{"compound": "Nb15Ru", "space_group": "Pm-3m", "system": "neutral Nb vacancy (site 1 of 4), 32-atom cell, Nb-rich", "method": "HSE06", "remark": "doubtful: it includes the strain energy of another functional's geometry", "formation enthalpy [eV]": 3.51}